{"compound": "migration of atomic nitrogen into the Al-terminated (001) face of θ-phase CuAl2", "system": "the most weakly bound atom of an adsorbed layer of 5.5 N atoms/nm² (4 per cell), with the others left on the surface, from its most stable site up to 2.15 Å deep to that 2.15 to 5 Å deep", "method": "r²SCAN+rVV10 + harmonic transition-state theory on rescaled rev-vdW-DF2 geometries and vibrations", "remark": "not checked against measurements; a whole plane shifted sideways, so it may depend on the slab's size", "log10 k (k in s⁻¹) at 200 °C": 2.9, "log10 k (k in s⁻¹) at 300 °C": 4.7, "log10 k (k in s⁻¹) at 400 °C": 6.0}
{"compound": "outward hopping of atomic O at the W(100) facet", "system": "1.2 O atoms/nm², from its most stable site 2.15 to 4.3 Å deep to that up to 2.15 Å deep", "method": "r²SCAN+rVV10 + harmonic transition-state theory on rescaled rev-vdW-DF2 geometries and vibrations", "remark": "the same calculation in rev-vdW-DF2 missed its lab check", "log10 k (k in s⁻¹) at 200 °C": 11.7, "log10 k (k in s⁻¹) at 300 °C": 11.9, "log10 k (k in s⁻¹) at 400 °C": 12.1}